1. Lu₂PtSi₃ (space group P6/mmm), (112̄1) face: DFT-r2SCAN specific surface energy 1.5 J/m²
2. Na4Sn3GeP4 (space group P3m1), (01-11) surface: r2SCAN+rVV10 (remark: may be polar) specific surface energy 0.7 J/m²
3. HfSiAs (space group P4/nmm), (001) face: DFT-r2SCAN specific surface energy 0.8 J/m²
4. Pd₄Pb (space group R3̄m), (202̄5) face: DFT-r2SCAN specific surface energy 1.1 J/m²